DFT results

| crystal | space group | lab value | method | remark | E_f [eV/atom] |
|---|---|---|---|---|---|
| BaY2O4 | Fd-3m | - | OFR2 | doubtful: it includes the strain energy of another functional's geometry | -3.41 |
| ZrHf3C4 | Pmmm | - | DFT-PBEsol | - | -0.99 |
| TaCu2In | Fm-3m | - | DFT-HSE06 | - | 0.20 |
| Ba2SrGa3 | P-1 | - | PET-OMAD-S (machine-learned potential) | - | -0.41 |
| In2NP | Pmn21 | - | DFT-PBEsol | - | 0.03 |
| Ga4NAs2P | P3m1 | - | SCAN+rVV10 | - | -0.21 |
| Pd5Tl | Cmmm | - | BLYP | - | -0.09 |
| AgAuSn | F-43m | - | WC | doubtful: it includes the strain energy of another functional's geometry | -0.08 |
| Ba3Au2Cd2As4 | P-3m1 | - | PBEsol+D3(BJ) | doubtful: it includes the strain energy of another functional's geometry | -0.80 |
| Ca6MgCd3In2 | I4mm | - | DFT-PBEsol | - | -0.37 |
| Sr2SCl2 | P-3m1 | - | PET-OMAD-S+D3(BJ) (machine-learned potential) | - | -2.51 |
| Ga2BiSbSe4Te2 | Cm | - | r2SCAN+D3(BJ) | - | -0.34 |
| La3As2Sb | P-3m1 | - | optB88-vdW | - | -1.52 |
| RbMgAsCl6 | P312 | - | PET-OMAD-S (machine-learned potential) | - | -1.41 |
| Cs2CaGeCl6 | Fm-3m | - | PET-MAD-S 1.6 (machine-learned potential) | - | -2.06 |
| SnPb3Se3Te | R3m | - | DFT (LDA) | - | -0.32 |
| BeTe | F-43m | - | DFT-PBEsol | - | -0.35 |
| C2HgN2Se2 | P21/c | - | rVV10 | - | 0.34 |
| high-temperature BaGeO3 | - | - | MACE-MPA-0 (machine-learned potential) | - | -2.44 |
| Y2ScAlO6 | C2/m | - | DFT (LDA) | - | -3.99 |
| SrNiZnGa | R3m | - | revTPSS | doubtful: it includes the strain energy of another functional's geometry | -0.27 |
| SrMgCu | P4/nmm | - | rev-vdW-DF2 | - | -0.10 |
| Sn4Te4SeS | P2/m | - | DFT (LDA) | doubtful: it includes the strain energy of another functional's geometry | -0.26 |
| V4Pt | R-3m | - | PET-OMat-S (machine-learned potential) | - | -0.29 |
| V2CIn | P63/mmc | - | DFT-HSE06 | - | -0.46 |
| Zn3SeTe2 | P63mc | - | SOGGA | - | -0.41 |
| Sc6Ir3NiPd2 | Cmmm | - | optB88-vdW | doubtful: it includes the strain energy of another functional's geometry | -1.00 |
| TiRuAuSn | I-4m2 | - | DFT-PBEsol | - | -0.30 |
| Zr3CuPtNiAl3 | P-6 | - | DFT-r2SCAN | - | -0.78 |
| SnO2 | Cc | SnO2 (tetragonal, P42/mnm): formation enthalpy = -580.7 kJ/mol (298 K) | SevenNet-l3i5 (machine-learned potential) | - | -1.29 |
| Ba3Sb2 | P-3m1 | Ba3Sb2 (phase not stated): formation enthalpy = -733 kJ/mol | DFT (LDA) | - | -1.04 |
| TiRh4Zn2Al | P4/mmm | - | DFT-r2SCAN | - | -0.87 |